Calculated properties

Compound  Case  Theory  Remark  Result
O vacancy near the interface of SiO2 on the polar faces of 4H-SiC  1.2 Å into the amorphous SiO2 from interface 2, the C face, (000-1), of 4H-SiC against SiO2, total charge 0, reaction: among the atoms of Si-Si + H2, a step that breaks H-H and forms Si-H and Si-H  RPBE  one path at one site in one model; a more direct path may be much lower; not checked against measurements  energy of the transition state relative to the neutral site alone and H2 in the gas 1.22 eV
O vacancy close to an interface in the HfO2:Al/SiO2/Si(001) stack  2.3 Å into the amorphous SiO2 from interface 2, the first interface of SiO2 with HfO2, total charge 0, reaction: Si-Si + H2 → Si-H + H-Si  hybrid DFT (HSE06)  one path at one site in one model; an end point may not be fully relaxed; not checked against measurements  energy of the transition state relative to the neutral site alone and H2 in the gas 1.95 eV; energy of the final state relative to the neutral site alone and H2 in the gas -0.82 eV
defect-free Hf-O bonding site near the interface of an a-HfO2 film on a-SiO2 (model 2)  0.9 Å into the amorphous HfO2 from interface 1, total charge 0, reaction: among the atoms of Hf-O + H2, a step that breaks Hf-O and H-H and forms Hf-O, Hf-H, Hf-O and O-H  DFT (r2SCAN)  one path at one site in one model; a more direct path may be much lower; may include a change elsewhere in the stack; not checked against measurements  energy of the transition state relative to the neutral site alone and H2 in the gas 1.86 eV
a regular Hf-O bond near the interface of HfO2 on In-terminated InAs(001)  3.2 Å into the amorphous HfO2 from interface 1, the upper cation-terminated (001) face of InAs against HfO2, total charge 0, reaction: among the atoms of Hf-O + H2, a step that breaks In-O, In-O, O-Hf, O-Hf, Hf-O and H-H and forms In-O, In-H, O-Hf, O-H, O-Hf, Hf-O and Hf-O  hybrid DFT (HSE06)  one path at one site in one model; a more direct path may be much lower; not checked against measurements  energy of the transition state relative to the neutral site alone and H2 in the gas 1.28 eV
a regular Al-O bond near the interface of Al2O3 on In-terminated InAs(001)  2.4 Å into the amorphous Al2O3 from interface 1, the upper cation-terminated (001) face of InAs against Al2O3, total charge 0, reaction: among the atoms of Al-O + H2, a step that breaks O-Al, O-Al, Al-O, Al-O, Al-O, Al-O and H-H and forms In-H, Al-O, Al-O, O-Al and O-H  r²SCAN+rVV10  one path at one site in one model; a more direct path may be much lower; HSE06 and r2SCAN have different tops; not checked against measurements  energy of the transition state relative to the neutral site alone and H2 in the gas 1.36 eV